{"formula": "strontium iridium germanide (SrIr2Ge2)", "sg": "I4/mmm", "case": "wavelength: 532, thickness: 10", "xc": "DFT (PBEsol)", "smallest eigenvalue of the plasma frequency tensor [eV]": 3.40, "plasma frequency anisotropy ωp,mid/ωp,max along the principal axes": 0.69, "532 nm reflectivity [%]": 38, "plasmonic quality factor −ε1/ε2 at 532 nm": 0.00, "L*": 70, "CIELAB a*": 4}
{"formula": "HgI2 (mercury diiodide)", "sg": "P-3m1", "xc": "hybrid DFT (HSE06)", "calculated minimum vertical gap between the valence and conduction bands [eV]": 2.37, "experiment": "HgI2 (tetragonal (red), P42/nmc): band gap = 2.1 eV (single crystal)"}
{"formula": "strontium calcium lanthanum hydride (SrCaLaH7)", "sg": "P3m1", "xc": "DFT (r2SCAN)", "highest Γ-point phonon frequency without LO–TO splitting [cm^-1]": 1138, "position of the strongest IR band [cm^-1]": 561, "strongest IR peak intensity normalized to the sum of all IR intensities [%]": 36, "IIR of the most intense line [km/mol per formula unit]": 8896, "total IR intensity per unit volume [km/mol per Å³]": 186.30}
{"formula": "rocksalt stannous telluride", "xc": "HSE06 with spin-orbit coupling", "bandgap calculated using HSE06 with SOC [eV]": 0.00, "E_inv (HSE06, negative for inverted bands) [eV]": 0.00, "HSE06 topologically non-trivial gap [eV]": 0.00}
{"formula": "RhAsO", "sg": "P213", "case": "element: As", "xc": "DFT (PBE)", "As EFG Vzz [10²¹ V/m²]": 23.28, "field-gradient asymmetry (Vxx − Vyy)/Vzz at the As nucleus": 0.00, "⁷⁵As quadrupole coupling constant [MHz]": 175.05, "nuclear quadrupole resonance frequency of arsenic-75 [MHz]": 87.52}
{"formula": "epsilon-VO(PO4)", "sg": "Cc", "xc": "DFT (r2SCAN)", "high-frequency dielectric constant ε∞": 4.25, "frequency of the lowest-lying optic mode at the zone centre [cm^-1]": 107, "maximum zone-center phonon frequency with LO-TO splitting [cm^-1]": 1202}
{"formula": "sodium lithium copper oxide (NaLiCu2O4)", "sg": "P-1", "xc": "DFT (r2SCAN)", "magnetization M [μB/atom]": 0.00}
{"formula": "Hg3Ta2(SO4)F10", "sg": "Fdd2", "xc": "r2SCAN+rVV10", "remark": "without LO-TO splitting", "highest-frequency Γ mode without LO–TO splitting [cm^-1]": 1189}
{"formula": "La2In intermetallic", "sg": "Cmmm", "xc": "DFT (r2SCAN)", "atomic volume [Å³ per atom]": 32.4}
{"formula": "SrPt2Al2 intermetallic", "sg": "I4/mmm", "xc": "DFT (r2SCAN)", "flat-surface solar absorptance [%]": 28, "plasmonic quality factor −ε1/ε2 at 633 nm": 1.47, "633 nm reflectivity [%]": 73, "T_vis (daylight, 10 nm thick film) [%]": 49, "polarised reflectance contrast ΔR at 633 nm [points]": 12}
{"formula": "IrBe2Al intermetallic", "sg": "Fm-3m", "xc": "DFT (r2SCAN)", "formation energy [eV/atom]": -0.43}
{"formula": "Zr3Nb6Ge2C7", "sg": "R-3m", "xc": "DFT (r2SCAN)", "atomic volume [Å³ per atom]": 13.2}